Calculated properties

Compound, Case, Theory, Remark, Result
"Cu2O(100) with a bridging OH density of 5.6 nm⁻², as a model of the native oxide on Cu", "reaction O-H* + Ru(C6H6)(chd) → O-Ru(C6H6)(chd·H)* (Ru(C6H6)(chd) = (benzene)(1,3-cyclohexadiene)ruthenium), simulation cell cross-section 1.43 nm²", optB88-vdW//r2SCAN+rVV10, not checked against measurements, "reaction energy to the adsorbed products, relative to the separated reactants -0.27 eV"
bare W(110), "reaction CoCp(CO)2 → C7H4CoO2* + H* (by C-H scission; CoCp(CO)2 = dicarbonyl(cyclopentadienyl)cobalt), 1.13 nm² cell, gas at 10 Pa", transition-state theory on r2SCAN+rVV10, this method missed its lab check on sticking probabilities; the adsorbed molecule has a nearly broken bond; with estimated vibrations, "base-10 logarithm of the Arrhenius A factor for reaction from the adsorbed precursor state in s⁻¹ at 250 °C 13.6; log10 k_fwd (k_fwd in s⁻¹, adsorbed reactant) at 250 °C 3.6"
gas-phase reaction W(OtBu)6 + H2O → W(OH)(OtBu)5 + tBuOH, -, PBE0-D3(BJ), not checked against measurements, "ΔrH(298 K) -0.5 kJ mol⁻¹; reaction entropy change at 298 K, 1 bar 49 J/(mol K)"
dissociation of adsorbed CH3C(CH2)OH into adsorbed CH3C(CH)OH and H on Ni(111), -, harmonic transition-state theory on RPBE//rev-vdW-DF2, -, "log10 kf(200 °C) in s⁻¹ 6.7; log10 kf(300 °C) in s⁻¹ 7.8; log10 kf(400 °C) in s⁻¹ 8.6; log10(k_rev/s⁻¹) at 300 °C, per site at unit coverages 4.9; log₁₀ of the surface reaction probability per collision from the gas phase at 300 °C -10.3"